Simulation summary

DFT (PBEsol) gives rhombohedral Nb2Fe3Co (R-3m, #166) a volume per atom of 12.4 A^3/atom.

DFT (r2SCAN) predicts that tetragonal Mg5CdZn4Sn2 (I4/mmm, #139) (+0.8% biaxial strain in the (001) plane) has a unit-cell parameter a of 4.461 Å, a c of 23.66 Å, a density of 5.170 g/cm³, an avg. NN distance rNN of 2.895 Å, a d_min(Mg–first shell) of 2.831 Å and a maximum distance from Mg to its first-shell neighbors of 3.242 Å.

PET-OMat-S (machine-learned potential) gives tetragonal LaTaN2Te (P4mm, #99) a modulus of rigidity (Hill average) of 43.59 GPa, a Young's modulus (Voigt–Reuss–Hill average) of 115.0 GPa, a single-crystal elastic constant C11 of 188.7 GPa, a single-crystal elastic constant C12 of 79.88 GPa, a single-crystal elastic constant C13 of 71.54 GPa and a single-crystal elastic constant C33 of 140.5 GPa.

DFT (PBEsol) gives tetragonal CaMg2Pt3 (P4/mmm, #123) a N(E) within ~0.2 eV of EF of 0.297 states/eV per atom, a modulus of rigidity (Hill average) of 51.33 GPa, a Young's modulus (Voigt–Reuss–Hill average) of 134.4 GPa, a single-crystal elastic constant C11 of 167.3 GPa, a single-crystal elastic constant C12 of 77.71 GPa and a single-crystal elastic constant C13 of 98.46 GPa.

DFT (r2SCAN) gives hexagonal ordered Ba0.5Sr0.5As (P-6m2, #187) an enthalpy of formation of -1.29 eV/atom.

HLE17 predicts that tetragonal ZnTiN2 (I-42d, #122) has a hole effective mass mh* harmonically averaged over directions of 1.105 m₀.

hybrid DFT (HSE06) gives InPO4 (I41/amd) a wavenumber of the lowest-lying optical phonon at the Brillouin zone centre (negative if imaginary) of 119.7 cm-1.

r2SCAN+rVV10 gives tetragonal BaCrNiAs2 (I-4m2, #119) (+2.4% biaxial strain in the (100) plane) (remark: doubtful) a volume per atom of 21.4 A^3/atom.

RS-DDH gives hexagonal AgCuGa2O4 (P-6m2, #187) (at 3 GPa) a calculated Eg of 2.02 eV.

GW (G0W0 from PBE) predicts that β-NaS (P63/mmc) (+2% biaxial strain in the (0001) plane) has a calculated Eg of 3.05 eV.

DFT (PBEsol) gives monoclinic Sr2Hf3O8 (C2/m, #12) (at 3 GPa) a wavenumber of the lowest-lying optical phonon at the Brillouin zone centre (negative if imaginary) of 86.50 cm-1, an orientationally averaged electronic relative permittivity εr,∞ of 3.859 and a direction-averaged n(0) of 1.964.

DFT (r2SCAN) predicts that orthorhombic SrIn2 (Imma, #74) (remark: doubtful) has a Drude plasma energy ħω_p averaged over directions of 3.013 eV.

PET-OMat-S (machine-learned potential) predicts that PtAl4Sn (P4/mmm) has a bulk modulus B0 of 78 GPa.

DFT (PBEsol) gives Ag3SnF7 (Cm) (at 2 GPa) a wavenumber of the lowest-lying optical phonon at the Brillouin zone centre (negative if imaginary) of 38.92 cm-1.

PET-MAD-S 1.6 (machine-learned potential) gives orthorhombic CuBSSe (I212121, #24) an enthalpy of formation of -0.34 eV/atom.

vdW-DF-cx predicts that monoclinic YSc2In3S6 (C2/m, #12) has a calculated minimum direct energy gap of 1.085 eV.